Simulation summary

## hexagonal intermetallic Y$_3$PdIn$_5$ (P$\bar{6}$2m)
DFT (r2SCAN) results
elastic constant C33: 124.1 GPa
elastic constant C44: 62.56 GPa
Poisson's ratio (Hill average): 0.239
longitudinal speed of sound in a polycrystal: 4.399 km/s
transverse speed of sound in a polycrystal: 2.575 km/s
elastic Debye temperature: 294.6 K

## tetragonal intermetallic TaPt$_6$Sn (P4/mmm)
DFT (PBEsol) results
elastic constant C33: 332.2 GPa
elastic constant C44: 63.23 GPa
Poisson's ratio (Hill average): 0.360
longitudinal speed of sound in a polycrystal: 4.243 km/s
transverse speed of sound in a polycrystal: 1.986 km/s
elastic Debye temperature: 265.3 K

## tetragonal intermetallic NiRu$_6$Al (P4/mmm), fixed NiCu$_6$Al cell
DFT (PBEsol) results
elastic constant C33: 639.7 GPa
elastic constant C44: 262.3 GPa
Poisson's ratio (Hill average): 0.353
longitudinal speed of sound in a polycrystal: 7.665 km/s
transverse speed of sound in a polycrystal: 3.653 km/s
elastic Debye temperature: 542.4 K

## trigonal titanium zirconium tantalum selenide TiZrTaSe$_6$ (P3m1)
r2SCAN+rVV10 results
elastic constant C33: 43.07 GPa
elastic constant C44: 14.06 GPa
Poisson's ratio (Hill average): 0.216